Ac3AuSiSe7 [P63, No. 173]; r2SCAN+rVV10; mh* along the lightest direction 1.24 m0; highest hole effective mass in any crystal direction 5.53 m0; depth of the highest opposite-spin valence state below the valence band maximum 0.00 eV; VB1–VB2 splitting at the VBM 0.24 eV